Formula	Symmetry	Case	Method	Result
W$_{2}$Ti$_{3}$O$_{12}$	Pbcn	-	Boltzmann equation in r2SCAN	share of the lattice thermal conductivity that is tunnelling between modes at 300 K by the Boltzmann equation in r2SCAN 62.05 %; mean width of the phonons, as a share of their frequency, in r2SCAN at 300 K 6.6 %
Na$_{2}$N$_{3}$Cl	R$\bar{3}$m	-	r²SCAN	electronic permittivity by r2SCAN 2.34
CaGa2AlON3	P3m1	-	r²SCAN	density 4.65 g/cm³; energy above competing phases 71 meV/atom; cohesive energy 5.03 eV/atom
LiCu2VSe4	P-42m	-	r²SCAN	formation energy -0.76 eV/atom
Bi$_{2}$SbS$_{3}$	P$\bar{3}$m1	-	vdW-DF-cx	net magnetic moment 0.00 μB/atom
CeThON2	P3m1	temperature: 300	Boltzmann equation in r2SCAN	mean lattice thermal conductivity in r2SCAN at 300 K 4.9 W/(m K); lattice thermal conductivity in its worst direction at 300 K by the Boltzmann equation in r2SCAN 4.21 W/(m K); ratio of the best direction's lattice thermal conductivity to the worst's at 300 K by the Boltzmann equation in r2SCAN 1.23; mean width of the phonons, as a share of their frequency, at 300 K by the Boltzmann equation in r2SCAN 3.42 %; share of the lattice thermal conductivity that is tunnelling between modes at 300 K by the Boltzmann equation in r2SCAN 5.78 %
HfSeS	P2$_{1}$/m	carriers: electrons	HSE06	electron mass in HSE06, in the lightest direction 0.44 mₑ; electron mass in HSE06, in the heaviest direction 2.44 mₑ; assured density-of-states mass of the electrons in HSE06 1.22 mₑ; complexity factor of the electrons in HSE06 3.6; assured complexity factor of the electrons in HSE06 3.2; least vertical distance from the electrons' band to the next, near its edge, in HSE06 0.00 eV
yttrium tungstate	C2/c	temperature: 300	Boltzmann equation in PET-MAD, on a structure that the potential relaxed and DFT didn't	mean lattice thermal conductivity at 300 K by the Boltzmann equation in a learned potential 1.33 W/(m K); lattice thermal conductivity in its best direction at 300 K by the Boltzmann equation in a learned potential 1.39 W/(m K); lattice thermal conductivity in its worst direction at 300 K by the Boltzmann equation in a learned potential 1.22 W/(m K); ratio of the best direction's lattice thermal conductivity to the worst's at 300 K by the Boltzmann equation in a learned potential 1.14; mean lattice thermal conductivity with one isotope of each element at 300 K by the Boltzmann equation in a learned potential 1.33 W/(m K); mean width of the phonons, as a share of their frequency, at 300 K by the Boltzmann equation in a learned potential 3.49 %
MoV$_{2}$Sr$_{3}$O$_{9}$	P4/mmm	-	r²SCAN	net magnetic moment 0.00 μB/atom
3R-cuprous aluminate	-	-	HSE06	theoretical band gap 3.48 eV
BePdO2	P42/mmc	-	r²SCAN	density 6.44 g/cm³; energy above competing phases 86 meV/atom; cohesive energy 5.09 eV/atom; states at Fermi level 0.02 per eV per atom
Sc3Se3S	I4132	start: r²SCAN	G0W0 from r2SCAN	lifetime of electrons at 2 eV by G0W0 1.7 fs; inelastic mean free path of electrons at 2 eV by G0W0 0.2 nm; inelastic mean free path of electrons at 5 eV by G0W0 0.7 nm
Mg2GaSbN4	I-4	-	HSE06	theoretical band gap 2.77 eV
HoCuO3	Pbcm	-	r2SCAN+U with independent particles and r2SCAN+U's gap	spread of the onset of absorption between polarisations 0.01 eV; electronic permittivity by independent particles 7.27; absorption coefficient at 589 nm 37.10 per μm; limiting solar efficiency of a film 30 nm thick 15.7 %
Mg4CdSb10	I41	-	r2SCAN+rVV10	density 5.13 g/cm³; energy above competing phases 33 meV/atom; cohesive energy 2.63 eV/atom
barium hexafluoroplumbate	R$\bar{3}$	temperature: 300, mass of: Pb, mass: 118.7	Boltzmann equation in the hybrid HSE06, with Pb's mass set to 118.7	mean width of the phonons, as a share of their frequency, at 300 K by the Boltzmann equation in HSE06, with one element's mass changed 9.99 %
Cs2Cd2InAlTe6	C2	-	HSE06	theoretical band gap 2.13 eV
TaTiBaRbO$_{6}$	P3m1	-	r²SCAN	density 6.61 g/cm³; energy above competing phases 31 meV/atom; cohesive energy 6.36 eV/atom
Nb$_{2}$BaKO$_{6}$	Fm$\bar{3}$m	-	r²SCAN	bulk modulus 191 GPa
MgIn2GeP4	I-42m	-	HSE06	net magnetic moment 0.00 μB/atom
Mo$_{14}$Nb$_{17}$O$_{16}$	P4/mmm	spin polarisation off	r²SCAN	formation energy -1.48 eV/atom
Bi$_{2}$Ca	I4$_{1}$/amd	-	r2SCAN+rVV10	net magnetic moment 0.00 μB/atom
Ca2TlIn	Fm-3m	(321) surface	r²SCAN	work function 3.22 eV
Ga$_{2}$ZnIr	P4$_{2}$nm	temperature: 600, bands: hse06, carriers: holes, doping: 19	strained cells' levels (r2SCAN, without spin-orbit coupling)	holes' deformation potential 2.0 eV